Calculated properties

crystal, space group, system, theory, result
orthorhombic SiS₂, -, -, DSH, computed band gap E_g 4.75 eV
ordered As₂Se₁.₅Te₁.₅, No. 8, under biaxial strain of -2% in the (100) plane, HSE06+D3(BJ), computed direct band gap 0.867 eV
Ba₂ZnP₂, No. 72, -, HSE, computed band gap E_g 1.26 eV
HfNb₂C₂, No. 71, -, HISS+SOC, average DOS within approximately ±0.2 eV of the Fermi level 0.222 states/eV per atom
IrNiCu, I4mm, -, GGA-PBEsol, Debye temperature from elastic constants 381.3 K
ordered Cs₀.₅Na₀.₅GeF₃, No. 6, -, GGA-PBEsol, cell volume per atom 23.2 Å³/atom
TiIrPtNi, No. 47, -, PET-OMat-S (machine-learned potential), bulk modulus K 237 GPa
Zr₂N₂O, No. 139, -, r²SCAN, cell volume per atom 17.8 Å³/atom